First-principles data

ordered Hf0.5Zr0.5O2 in Pc, La_Zr-N_O associate, polar orthorhombic phase, Hf and Zr in alternate (001) planes, charge +1, spin 1/2, on the O site with 2 Hf and 2 Zr at a mean 2.19 Å, about C1 symmetry, nucleus: Zr with 6 O at 1.97 to 2.25 Å and 1 N at 2.17 Å, 2.17 Å from the atom with the most spin by HSE06 (remark: the isotropic part is numerically unsure by about 3 MHz; the isotropic part lacks core polarization) → isotropic component of the ⁹¹Zr hyperfine tensor 6.08 MHz
monoclinic ZrO2 in P21/c, Rh on Zr's site, charge +2, spin 3/2, about C1 symmetry, nucleus: Zr with 7 O at 2.03 to 2.29 Å, 3.8 Å from the atom with the most spin by r²SCAN on HSE06 geometries (remark: hardly checked against measurements for such a metal; a lower, rearranged state exists; the isotropic part is numerically unsure by about 3 MHz; the isotropic part lacks core polarization; in a test radical the isotropic part was over 25% off the all-electron value) → isotropic component of the ⁹¹Zr hyperfine tensor 2.88 MHz
zircon (ZrSiO4), P_Si-P_Si associate, charge +1, spin 1/2, about Cs symmetry, nucleus: Zr with 8 O at 2.18 to 2.37 Å, with the most spin by r²SCAN on HSE06 geometries (remark: hardly checked against measurements for such a metal; this charge is never the stable one; much of the isotropic part may be the PAW potential's error; the isotropic part is numerically unsure by about 3 MHz; the orbital term is left out, and may be large; the isotropic part lacks core polarization; in a test radical the isotropic part was over 25% off the all-electron value) → isotropic component of the ⁹¹Zr hyperfine tensor 165 MHz
α-quartz SiO2 in P3221, Zr on Si's site next to Zr on Si's site, charge +1, spin 1/2, about C1 symmetry, nucleus: Zr with 6 O at 1.90 to 2.83 Å, part of the defect, 2.17 Å from the atom with the most spin by PBEsol on HSE06 geometries (remark: the isotropic part is numerically unsure by about 3 MHz; the isotropic part lacks core polarization) → isotropic component of the ⁹¹Zr hyperfine tensor 19.2 MHz
MgO in Fm-3m, Zr on Mg's site, charge 0, spin 1, about D4h symmetry, nucleus: Zr with 6 O at 2.21 to 2.28 Å, part of the defect and with the most spin by PBEsol on HSE06 geometries (remark: hardly checked against measurements for such a metal; a mean over unlike nuclei or directions; much of the isotropic part may be the PAW potential's error; the isotropic part is numerically unsure by about 3 MHz; the orbital term is left out, and may be large; the isotropic part lacks core polarization) → isotropic component of the ⁹¹Zr hyperfine tensor 67.9 MHz
m-hafnium oxide, Al_Hf-Zr_Hf associate, charge 0, spin 1/2, about C1 symmetry, nucleus: Zr with 7 O at 2.05 to 2.42 Å, part of the defect, 4.75 Å from the atom with the most spin by PBEsol on HSE06 geometries (remark: a lower, rearranged state exists; the isotropic part is numerically unsure by about 3 MHz; the isotropic part lacks core polarization) → isotropic component of the ⁹¹Zr hyperfine tensor 1.40 MHz
α-Al2O3 in R-3c, Zn on Al's site next to Zr on Al's site, charge -1, spin 1/2, about C1 symmetry, nucleus: Zr with 6 O at 1.96 to 2.23 Å, part of the defect and with the most spin by r²SCAN on HSE06 geometries (remark: hardly checked against measurements for such a metal; much of the isotropic part may be the PAW potential's error; the isotropic part is numerically unsure by about 3 MHz; the orbital term is left out, and may be large; the isotropic part lacks core polarization; in a test radical the isotropic part was over 25% off the all-electron value) → isotropic component of the ⁹¹Zr hyperfine tensor 146 MHz
hexagonal La2O3 in P-3m1, Zr on La's site next to a vacancy of O, charge -2, spin 3/2, on the O site with 4 La at a mean 2.39 Å, about C3v symmetry, nucleus: Zr with 3 O at 2.06 Å, part of the defect, 3.42 Å from the atom with the most spin by HSE06 (remark: hardly checked against measurements for such a metal; the isotropic part is numerically unsure by about 3 MHz; the isotropic part lacks core polarization) → isotropic component of the ⁹¹Zr hyperfine tensor 55.0 MHz
wurtzite aluminum nitride in P6_3mc, Y_Al-Zr_Al associate, charge 0, spin 1/2, about Cs symmetry, nucleus: Zr with 5 N at 2.05 to 2.72 Å, part of the defect and with the most spin by PBEsol on HSE06 geometries (remark: hardly checked against measurements for such a metal; much of the isotropic part may be the PAW potential's error; the isotropic part is numerically unsure by about 3 MHz; the orbital term is left out, and may be large; the isotropic part lacks core polarization) → isotropic component of the ⁹¹Zr hyperfine tensor 43.9 MHz